- Ba<sub>3</sub>Cd<sub>2</sub>As<sub>2</sub>F<sub>4</sub> [I4/mmm]: r²SCAN+rVV10 ρ 5.91 g/cm3, energy relative to competing phases 2 meV atom⁻¹, cohesive energy 4.42 eV atom⁻¹
- Co<sub>3</sub>CuSi<sub>8</sub> [P4/mmm]: r2SCAN ρ 5.01 g/cm3, energy relative to competing phases 27 meV atom⁻¹, cohesive energy 4.90 eV atom⁻¹, DOS at the Fermi level 0.20 per eV per atom
- PbYTaO<sub>6</sub> [P2<sub>1</sub>/c]: r2SCAN ρ 8.22 g/cm3, energy relative to competing phases 43 meV atom⁻¹, cohesive energy 6.20 eV atom⁻¹
- TaW3B2 [Fmm2]: r2SCAN ρ 16.61 g/cm3, energy relative to competing phases 70 meV atom⁻¹, cohesive energy 7.74 eV atom⁻¹, DOS at the Fermi level 0.44 per eV per atom
- D022 tantalum trialuminide [I4/mmm]: r2SCAN ρ 6.95 g/cm3, energy relative to competing phases -119 meV atom⁻¹, cohesive energy 5.05 eV atom⁻¹, DOS at the Fermi level 0.16 per eV per atom; vs observed: density 7.02 g/cm³ (given as specific gravity), cohesive energy 4.79 eV per atom (DO22, derived from heat of formation)
- HoPtAl<sub>2</sub> [Cmcm]: r2SCAN ρ 9.18 g/cm3, energy relative to competing phases -21 meV atom⁻¹, DOS at the Fermi level 0.33 per eV per atom
- Ti3In [I4/mmm]: r2SCAN ρ 5.88 g/cm3, energy relative to competing phases -21 meV atom⁻¹, cohesive energy 4.31 eV atom⁻¹, DOS at the Fermi level 0.62 per eV per atom
- Tl<sub>5</sub>Ca<sub>2</sub>Cd<sub>6</sub>Te<sub>5</sub>F<sub>11</sub> [P-4m2], non-spin-polarized: r²SCAN+rVV10 ρ 6.55 g/cm3, cohesive energy 3.51 eV atom⁻¹
- Ca<sub>2</sub>PbTiO<sub>6</sub> [R3]: r2SCAN ρ 5.41 g/cm3, energy relative to competing phases 54 meV atom⁻¹, cohesive energy 5.52 eV atom⁻¹
- Ti<sub>6</sub>SnO [P6<sub>3</sub>/m]: r2SCAN ρ 5.50 g/cm3, cohesive energy 5.15 eV atom⁻¹, DOS at the Fermi level 0.609 per eV per atom
- ordered Hf<sub>0.5</sub>Ti<sub>0.5</sub>FeSb [P-4m2]: r2SCAN ρ 8.63 g/cm3, energy relative to competing phases 55 meV atom⁻¹, cohesive energy 4.59 eV atom⁻¹, DOS at the Fermi level 0.39 per eV per atom
- NaSr<sub>2</sub>CuTi<sub>2</sub>Ta<sub>2</sub>O<sub>12</sub> [P4<sub>2</sub>/n]: r2SCAN ρ 6.49 g/cm3, energy relative to competing phases 71 meV atom⁻¹, cohesive energy 6.38 eV atom⁻¹